DFT results

r²SCAN run on interstitial O in the coincidence interface between N-terminated WC-type TaN(0001) and Si-terminated CoSi2(111), energetically preferred interstitial site, solute coverage of one atom per 0.86 nm², surface unit cells matched 7:12, relative rotation 10.9°, -2.2% and -2.2% strain on TaN (remark: not checked against measurements; an idealized interface, with no sites tried inside the TaN; a lower structure may exist; the clean interface may be only metastable) finished: segregation energy, E_seg, with the solute at an interstitial site in bulk CoSi2 as reference (negative for attraction) = -1.36 eV
RPBE run on interstitial B atom at the Σ5 (310)[001] symmetric tilt boundary of fluorite-structured CoSi2, 1 solute atom per 0.89 nm² (remark: not checked against measurements) finished: ΔE_seg for the preferred segregation site, vs an interstitial site in bulk CoSi2 (<0 = bound) = -2.37 eV
r²SCAN run on O_i at the CoSi2(111)/3C-SiC(111) CSL interface (both surfaces Si-terminated), energetically preferred interstitial site, solute coverage of one atom per 1.10 nm², surface unit cells matched 9:13, relative rotation 13.9°, 1.5% and 1.5% strain on SiC (remark: not checked against measurements; an idealized interface, with no sites tried inside the SiC) finished: segregation energy, E_seg, with the solute at an interstitial site in bulk CoSi2 as reference (negative for attraction) = -1.91 eV